Computed values

Ag2S (Cmcm) was studied in r²SCAN, where its shear modulus equals 9.3 GPa, its Young's modulus equals 25.7 GPa, its Poisson ratio equals 0.38, its density equals 6.73 g/cm³, its hydrostatic bulk modulus equals 25.6 GPa and its universal anisotropy index equals 2.3. In experiments on Ag2S (P21/c), the density is 7.3 g/cm³ (293 to 298 K).
Within r²SCAN, monoclinic Co1 La8 Pt2 Ru1 (P2/m) is found to have a shear modulus of 8.0 GPa, a Young's modulus of 21.6 GPa, a Poisson ratio of 0.34, a density of 7.05 g/cm³, a hydrostatic bulk modulus of 9.5 GPa and a universal anisotropy index of 18.
Within r2SCAN+rVV10, hexagonal Cr1 S8 V3 (P-6m2) is found to have a shear modulus of 30.0 GPa, a Young's modulus of 74.7 GPa, a Poisson ratio of 0.25, a density of 3.70 g/cm³, a hydrostatic bulk modulus of 33.5 GPa and a universal anisotropy index of 5.9.
hexagonal Au3 Ba1 Pd2 (P6/mmm) was studied in r²SCAN, where its shear modulus equals 39.6 GPa, its Young's modulus equals 106 GPa, its Poisson ratio equals 0.33, its density equals 12.5 g/cm³, its hydrostatic bulk modulus equals 105 GPa and its universal anisotropy index equals 0.19.
hexagonal Au6 Ba2 Sr1 (P6/mmm) was studied in r²SCAN, where its shear modulus equals 17.7 GPa, its Young's modulus equals 47.7 GPa, its Poisson ratio equals 0.35, its density equals 10.4 g/cm³, its hydrostatic bulk modulus equals 46.6 GPa and its universal anisotropy index equals 0.68.
tetragonal As5 Pd6 Sr2 (I4/mmm) was studied in r²SCAN, where its shear modulus equals 34.5 GPa, its Young's modulus equals 92.7 GPa, its Poisson ratio equals 0.34, its density equals 7.93 g/cm³, its hydrostatic bulk modulus equals 98.4 GPa and its universal anisotropy index equals 0.24.
orthorhombic Al1 Pt2 Sr2 Zn1 (Ibam) was studied in r²SCAN, where its shear modulus equals 20.9 GPa, its Young's modulus equals 55.9 GPa, its Poisson ratio equals 0.34, its density equals 7.86 g/cm³, its hydrostatic bulk modulus equals 57.5 GPa and its universal anisotropy index equals 1.5.
tetragonal Ca4 P1 Rh1 (P4/mmm) was studied in r²SCAN, where its shear modulus equals 11.7 GPa, its Young's modulus equals 32.2 GPa, its Poisson ratio equals 0.37, its density equals 2.99 g/cm³, its hydrostatic bulk modulus equals 42.5 GPa and its universal anisotropy index equals 21.